{"compound": "amorphous In-Ga-Zn oxide (In:Ga:Zn = 2:1:3)", "system": "O atom (bonded to 1 In, 1 Ga and 2 Zn; 3.45 Å from the defect) at interstitial H (charge -1; as a hydroxyl; nearest metals Zn at 2.4 Å, Zn at 2.6 Å, In at 2.7 Å, In at 2.7 Å and Zn at 2.8 Å)", "method": "LAK on r2SCAN geometries", "remark": "such values missed their lab check; a learned potential made the glass; it may ionize in a larger cell; metals trap two of the electrons, and in HSE06 such forms are almost never as stable as charge +1; includes a lasting rearrangement of the glass", "¹⁷O C_Q [MHz]": 3.40}